DFT results

| Formula | Space group | Theory | Result |
|---|---|---|---|
| TiS2I2 | C2/m | r2SCAN+rVV10 shifted to the HSE06 gap | refractive index at long wavelengths 2.65; electronic permittivity 7.04; refractive index at 589 nm 2.76; birefringence at long wavelengths 0.226; birefringence at 589 nm 0.366; onset of direct absorption at 1 per μm 1.72 eV |
| CsRbCeF6 | P-31c | r2SCAN shifted to the HSE06 gap | refractive index at long wavelengths 1.43; electronic permittivity 2.05; refractive index at 589 nm 1.44; birefringence at long wavelengths 0.025; birefringence at 589 nm 0.026; Abbe number 52 |